RPBE//r²SCAN+rVV10 gives the reaction Ge2H6(g) → GeH3* + GeH3* (dissociative adsorption) at two neighbouring rebonded atoms at a step's foot (bare Si and bare Si) on Si(001)-(2×1):H surface with SB steps of the rebonded type, bare only at the reaction site (4.73 nm² cell) (remark: r2SCAN+rVV10 missed its lab check on barriers; other bonds change too; the product isn't quite the equation's) a reverse barrier height E_b,rev of 1.38 eV. HSE06-D3(BJ)//r²SCAN+rVV10 with a ωB97M-V cluster correction predicts that the etch step (*Ge)SiCl3 + *Ge-Cl → *Ge-*Ge + SiCl4(g), where the two that stay were already bonded before the step (SiCl4 leaving, with a neighbour's Cl; once the site has reacted with 2 HCl) on Si0.5Ge0.5(100)-2×1 with one Cl saturating the dangling bond of each dimer atom (at the Si that starts bonded to Cl at 2.03, Cl at 2.03, Cl at 2.04 and Ge at 2.43 Å, whose 2.43 Å bond breaks, 1.22 nm² cell) (remark: r2SCAN+rVV10 missed its lab check on barriers; includes the strain of a crowded layer; may include the relief of strain in an etched pit; one random arrangement of the alloy) has a reverse activation energy relative to the adsorbed products of 1.09 eV. ωB97M-V//r²SCAN+rVV10 predicts that the reaction O-H* + SiMe2(NMe2)2 → O-SiMe2(NMe2)* + HNMe2 (first ligand exchange) on α-cristobalite SiO2(101) with 4.9 single silanols per nm² (1.63 nm² cell) (remark: r2SCAN+rVV10 missed its lab check on barriers; a higher saddle may lie on the way; the by-product is still bonded) has a reverse activation energy from the adsorbed products of 0.00 eV. r²SCAN+rVV10 gives a Ga dangling bond (two As and one O neighbours) near the interface of Al2O3 on Ga-terminated GaAs(001) (0.8 Å into the GaAs from interface 1, the upper cation-terminated (001) face of GaAs against Al2O3, total charge 0, reaction: Ga-H + HF → Ga-F + H2) (remark: one path at one site in one model; the products have a lower arrangement; not checked against measurements) a back-reaction barrier, E_b,rev of 1.39 eV.